Within PBEsol+DMFT, Ag_Cu in tetragonal La₂CoCuC (P4/mmm) (site fraction 1/6) is found to have a maximum PM-phase persistent d-shell moment of 0.198 μ_B and a largest unscreened (instantaneous) d-shell local moment of 1.506 μ_B.
triclinic Hf₃ZrSe₈ (P1) was studied in rev-vdW-DF2, where its electron band mass equals 0.64 m₀.